First-principles data

crystal	system	functional	remark	result
gas-phase abstraction reaction of SiH₃N(CH₃)₂ with NH₂ to give SiH₃N(CH₂)(CH₃) and NH₃	-	ωB97X-D3(BJ)	-	length of the first reactant's carbon–hydrogen bond undergoing reaction 1.11 Å; C–H Mayer bond order in the first reactant (reacting bond) 0.96; Hirshfeld atomic charge of the carbon at the reaction centre in the first reactant -0.06 e
homogeneous gas reaction in which IrCl(CO)₂ oxidatively adds CH₄ to afford IrH(CH₃)Cl(CO)₂	-	ωB97X-D3(BJ)	-	distance in the product between the formerly bonded C and H atoms 2.62 Å; Mayer bond order (MBO) of the cleaved C–H bond in the product 0.02; r_Ir–C (new bond, product geometry) 2.09 Å; MBO(Ir–C) for the new bond in the product 0.88; r_Ir–H (new bond, product geometry) 1.53 Å; MBO(Ir–H) for the new bond in the product 0.94
the gas-phase abstraction Ni(dmap)2 + OH → Ni(CH3N(CH2)CH2CH(CH3)O)(dmap) + H2O	dmap: 1-dimethylamino-2-propoxide	ωB97X-D3(BJ)	-	length of the first reactant's carbon–hydrogen bond undergoing reaction 1.10 Å; C–H Mayer bond order in the first reactant (reacting bond) 0.96; Hirshfeld stockholder charge of the first reactant's nickel atom 0.17 e; Hirshfeld atomic charge of the carbon at the reaction centre in the first reactant -0.05 e
transition state of the gas-phase abstraction Cu(dmap)2 + H → Cu(CH3N(CH3)CH2C(CH3)O)(dmap) + H2	singlet path; dmap: 1-dimethylamino-2-propoxide	ωB97X-D3(BJ)	spin-contaminated	breaking C–H bond length 1.16 Å; Mayer bond order of the breaking C–H bond 0.78; incipient H–H bond length 1.38 Å; Mayer bond-order index for the developing H-H bond 0.12